MgCoCrS$_{4}$ (Imma), Bi$_{S}$ center (next to 2 Co, 1 Cr and 1 Mg), 1 in every 16 substituted | HISS | computed widest band gap in the vicinity of the Fermi level: 0.924 eV | computed E$_{gap}$ (HOMO-LUMO): 0.924 eV | cell spin magnetic moment: 13 μB | largest single-site spin moment (m$_{max}$): 3.175 μB
chalcopyrite CuAlSe$_{2}$ (I$\bar{4}$2d), Ni$_{Cu}$ center, 1 in every 16 substituted | RS-DDH | computed widest band gap in the vicinity of the Fermi level: 2.119 eV | computed E$_{gap}$ (HOMO-LUMO): 2.119 eV | cell spin magnetic moment: 1 μB | largest single-site spin moment (m$_{max}$): 0.929 μB [expt.: undoped CuAlSe2 (chalcopyrite, I-42d): band gap 2.71 eV]
Zn4SeTe3 (P-43m), In substituting for Zn, 1 in 16 | SOGGA | computed widest band gap in the vicinity of the Fermi level: 0.721 eV | computed E$_{gap}$ (HOMO-LUMO): 0.000 eV
FrNbOBr$_{4}$ (C2) | DSH | computed widest band gap in the vicinity of the Fermi level: 4.119 eV | computed E$_{gap}$ (HOMO-LUMO): 4.119 eV
spinel ZnGa$_{2}$O$_{4}$ | HSE06 hybrid DFT | computed widest band gap in the vicinity of the Fermi level: 4.384 eV | computed E$_{gap}$ (HOMO-LUMO): 4.384 eV
NiCN$_{2}$ (Cmcm), O$_{N}$ center, 1 in every 16 substituted | HSE12s (remark: doubtful: the run may have ended in a false, metastable or unconverged electronic or spin state) | computed widest band gap in the vicinity of the Fermi level: 3.808 eV | computed E$_{gap}$ (HOMO-LUMO): 0.000 eV | cell spin magnetic moment: 0.000 μB
MgZn2Se2Te (P3m1) | HSE06 hybrid DFT | computed widest band gap in the vicinity of the Fermi level: 1.374 eV | computed E$_{gap}$ (HOMO-LUMO): 1.374 eV
K3Na2I5 (Immm) | evGW@r2SCAN | computed widest band gap in the vicinity of the Fermi level: 6.555 eV | computed E$_{gap}$ (HOMO-LUMO): 6.555 eV